{"compound": "Ag2HgGeTe2Se2", "space_group": "#42", "method": "HSE06 + SOC", "carrier concentration n = p in the undoped material at 300 K [per cm³]": 3.4e+16, "carrier concentration n = p in the undoped material at 600 K [per cm³]": 8.6e+17, "carrier concentration n = p in the undoped material at 900 K [per cm³]": 4.4e+18}
{"compound": "GeAs4Se8", "space_group": "F-43m", "method": "HSE06 + SOC", "carrier concentration n = p in the undoped material at 600 K [per cm³]": 2e+16, "carrier concentration n = p in the undoped material at 900 K [per cm³]": 6.5e+17}